Calculated properties

Formula & System & Functional & Remark & Layer-9-to-top-layer segregation energy, negative values favour segregation [eV] & Segregation energy from the ninth to the second atomic layer, negative if favourable [eV] & Segregation energy to the 3rd atomic layer from the 9th, between the dimer rows (negative = energetically favored) [eV] & E(layer 4, between dimer rows) − E(layer 9) [eV] & Segregation energy from the ninth to the fourth atomic layer (under a dimer row), negative if favourable [eV] & ΔE$_{seg}$ (L9 → L6), <0 favourable [eV] \\
\hline
clean Si(001)-2×1, strained by +1.5% in its plane & neutral Pb atom on Si's site, 2.44 nm² cell & HSE06-D3(BJ)//r2SCAN+rVV10 & r2SCAN+rVV10 missed its lab check & -1.54 & -0.38 & -0.41 & -0.31 & 0.18 & -0.02 \\